DFT results

At the RPBE ΔSCF on r2SCAN+rVV10 geometries level, a surface Ni atom (bonded to 4 Si, and to S of the adsorbate; 0.2 Å above the adsorbate-free surface's top heavy atom) beside reacted SF4 (split into F2S (on Ni) and 2 × F (on Si)) on bare (010) surface of NiSi (space group Pnma, b < a and b < c) (at a coverage of 0.89/nm²) (remark: its lab check passed, but had no case like this; the thin slab distorts; the surface is metastable, as it has a lower form; other products may be lower) shows a ΔEB(Ni 2p3/2) relative to the substrate line of -0.19 eV.